{"formula": "α-cristobalite SiO2(101) with 4.9 single silanols per nm²", "case": "V atom (in C4H13N2OV; bonded to 2 N and O, and to O of the surface) of the adsorbed product of the step O-V(NMe2)3* + H2O → O-V(NMe2)2(OH)* + HNMe2 (earlier: V(NMe2)4 binds at O-H and loses NMe2 as HNMe2), coverage 0.61 per nm²", "xc": "r2SCAN ΔSCF on r2SCAN+rVV10 geometries", "remark": "its lab check passed, but had no case like this; its calibration, in a metal, may not carry over; the product may have lower forms; less sure, as electrons probably drifted into a level that the hole pulls down; about the mean of a spin-split line; less sure for a transition metal in a compound", "BE(V 2p3/2) relative to E_vac of the surface prior to adsorption (single-line experimental calibration) [eV]": 520.81}